Simulation summary

formula; symmetry; system; theory; result
Cs2NaMnH6; P-3m1; neutral H vacancy, 30-atom cell; PBEsol; "calculated widest DOS gap near the Fermi level EF 0.820 eV; calculated E_LUMO − E_HOMO 0.000 eV"
CrMnSe4; P2/m; sheet, 2 layers; optB86b-vdW; total magnetic moment per atom 0.85 μ_B/atom